Simulation summary

According to r2SCAN+rVV10, InSbTe₂ [R3m] (remark: without LO-TO splitting) has a top zone-centre optical mode of 148 cm⁻¹.